Computed values

MACE-MPA-0 (machine-learned potential) predicts that Ti4IrAg3 (P4/mmm) has a formation energy from the elements of -0.1 eV per atom.

DFT (LDA) predicts that Os$_2$FeSn (Fm$\bar{3}$m, no. 225) has a volume of 14 Å3/atom.

DFT (PBEsol) gives ReMoO$_6$ (P4/mmm, no. 123) (P = 2.5 GPa) an electronic density of states near the Fermi level (within about 0.2 eV) of 0.154 states/eV per atom.

DFT (PBE) predicts that RuCuAl$_2$ (Cmme, no. 67) has an electronic density of states near the Fermi level (within about 0.2 eV) of 0.482 states/eV per atom.

Stillinger-Weber (force field) predicts that Cd$_2$Zn$_2$S$_3$Se (P3m1, no. 156) ((0001) in-plane biaxial strain of +1.5%) has a volume of 24 Å3/atom.

PBE+D3(BJ) gives NbWS$_2$Te$_2$ (P$\bar{6}$m2, no. 187) (sheared by +1.8% between the [11$\bar{2}$0] and [1$\bar{1}$00] axes) a mean NN distance of 2.595 Å, a minimum first-shell coordination distance d$_{min}$ of S of 2.478 Å and a largest S–ligand distance in the first coordination shell of 2.491 Å.

DFT (r2SCAN) gives TaNbC$_2$ (P4/mmm, no. 123) (P = 2.5 GPa) an a of 3.156 Å, a unit-cell parameter c of 4.463 Å, a density of 11.13 g/cm3, a mean NN distance of 2.231 Å, a minimum first-shell coordination distance d$_{min}$ of C of 2.231 Å and a largest C–ligand distance in the first coordination shell of 2.232 Å.

EAM (force field) predicts that epsilon-Fe (uniaxially strained by -3% along [11$\bar{2}$0]) (remark: without LO-TO splitting) has a highest Γ-point phonon frequency of 205 cm^-1.